Simulation summary

HfZr5N6 [P-6m2, #187], Mo_Zr center (site 1 of 3), 1-in-20 replacement by PBEsol → substitutional energy 3.04 eV
Pd4In3 [R-3], Pb substituting for In, 1 in 12 by HSE06 (remark: doubtful) → substitutional energy 0.81 eV
LiMnO2 [Fddd, #70], Zn_Li center, 1-in-8 replacement by r²SCAN → substitutional energy 2.39 eV
HfTi2Te6, substitutional vanadium impurity at the titanium site in a sheet, 1-in-8 replacement by r²SCAN (remark: doubtful) → substitutional energy 1.07 eV
Ba3ZrRu2O9 [P63/mmc], P substituting for O (next to 2 Ru), 1 in 18 by PBEsol → substitutional energy 4.25 eV
Ga5Al3Sb8 [Cmm2], Si substituting for Sb (next to 3 Al and 1 Ga), 1 in 16 by PBEsol → substitutional energy 0.85 eV
MgSn4Te5 [C2/m, #12], In_Sn center (site 2 of 2), 1-in-12 replacement by r²SCAN (remark: doubtful: it includes the strain energy of another functional's geometry) → substitutional energy -0.14 eV
ordered ZnS0.25Te0.75 [P3m1, #156], Bi_Te center (site 2 of 3), 1-in-12 replacement by SevenNet-l3i5 (machine-learned potential) → substitutional energy 1.54 eV